crystal  case  method  remark  E_a from the adsorbed state [eV]
amorphous SiO2 surface bearing 4.1 OH per square nanometre  etch step (*O)3SiF + HF(g) → (*O)2SiF2 + *OH (HF breaking the Si-O back bond), Si site with initial d(Si–F) = 1.58 Å and d(Si–O) = 1.60, 1.61, 1.63 Å, 1.45 nm² supercell  rev-vdW-DF2//r2SCAN+rVV10  r2SCAN+rVV10 missed its lab check on barriers; one patch of a glass that a learned potential made; one site of one small amorphous model; the reference surface relaxed to a lower form; the surface is metastable, as it has a lower form  1.32